Formula, Space group, Theory, Result
CaTi2O4-type Cr2FeO4, -, r2SCAN+U, VB1–VB2 splitting in the spin channel of the VBM 0.00 eV
Ca-Pd-Cu compound CaPd2Cu3, "P6/mmm, No. 191", r²SCAN, dNN(Cu–Cu) 2.55 angstrom; dNN(Pd–Cu) 2.58 angstrom; dNN(Ca–Pd) 2.94 angstrom
Ni-In-Ga compound NiInGa4, "P21/m, No. 11", r²SCAN, average atomic basin volume of nickel from Bader analysis 14.2 Å3; average atomic basin volume of indium from Bader analysis 20.3 Å3; average atomic basin volume of gallium from Bader analysis 16.9 Å3
Y2Ni2Sn3, Cmcm, r²SCAN, tin 5p occupation number per atom 2.9; occupied Sn 5p band center relative to the Fermi level -2.84 eV
Ti-Fe-Cu compound Ti6Fe5Cu, "Immm, No. 71", r²SCAN, ⟨q_Bader⟩(Ti) 1.22 e; ⟨q_Bader⟩(Fe) -1.24 e; ⟨q_Bader⟩(Cu) -1.14 e
lead lutetium sulfide PbLu2S4, "Pnma, No. 62", r²SCAN, bulk modulus B 65 GPa
Mg3Nb2O8, C2/m, GW (G₀W₀@r2SCAN), computed direct band gap 7.17 eV; quasiparticle weight at the valence band maximum 0.77; Z factor at the conduction band edge 0.81; bandgap calculated with spin–orbit coupling (SOC) 7.02 eV; computed direct band gap with SOC 7.16 eV
alpha-MnB2O4, -, r2SCAN+U, density of states effective mass for electrons 4.6 mₑ; effective density of states for electrons at room temperature 2.5e+20 cm^-3; ΔE to next CB (same spin) 0.01 eV; effective hole mass 9.2 mₑ; hole DOS effective mass 7.6 mₑ; effective density of states in the valence band at room temperature 5.3e+20 cm^-3